DFT results

Task: estimate the PBE+D3 result for Bi₄Se₃S₂Te [Cm, monoclinic].
Answer: energy of mixing from Bi4Se5Te and Bi4S5Te in the C2/m structure 3.374 meV/atom

Q: What does PBEsol+D3(BJ) give for a (100)-oriented ZnSiO₃ surface [C2/m, monoclinic] (film thickness 17.6 Å)?
A: The electron affinity is 4.8 eV.

Task: estimate the revTPSS result for the (001) surface of SrSi2 [P4332] (6.5 Å film).
Answer: work function 3.4 eV

Task: estimate the GGA-PBE result for delafossite PtCoO₂ (remark: doubtful).
Answer: density of states within about 0.2 eV of the Fermi level 0.207 states/eV per atom and mean Fermi velocity 5.371 10⁵ m/s

Task: estimate the GGA-PBE result for Sn₃Ge₅ [R3, rhombohedral].
Answer: density of states within about 0.4 eV of the Fermi level 0.396 states/eV per atom

Q: What does HSE give for a substitutional Bi impurity at the Sn site in TiSn₃S₈ [R3̄m, rhombohedral] (substitution level 1/6) (remark: doubtful)?
A: The computed widest gap near the Fermi level is 0.640 eV, the net spin moment of the cell is 0.000 μB and the largest spin moment on one atom is 0.000 μB.

Task: estimate the HSE result for a (110)-cut slab of AlAs (t ≈ 14 Å, outermost As atoms replaced with P).
Answer: ionization energy 5.8 eV

Q: What does GGA-PBE give for P substituting for B (site 1 of 2) in ScTaB4 [Pmmm] (12.5% P)?
A: The density of states within about 0.4 eV of the Fermi level is 0.279 states/eV per atom.